| Formula | Space group | System | Functional | avg. NN distance rNN [angstrom] | Film thickness t from the outermost nuclear positions [angstrom] | Minimum nearest-neighbour distance [angstrom] |
|---|---|---|---|---|---|---|
| Ca2Au2Cu | No. 71 | (100) face, 8.4 Å slab | r2SCAN | 2.736 | 6.106 | 2.536 |
| Be4CdTe5 | I-4m2 | (100) surface, 8.1 Å film | HSE06 | 2.436 | 7.035 | 2.369 |
| ZrPdSi | No. 189 | (10-10) face, 11.4 Å slab | r2SCAN | 2.574 | 10.37 | 2.472 |
| SrInSn4 | No. 71 | (010) face, 14.0 Å slab | PBEsol | 3.066 | 13.58 | 2.959 |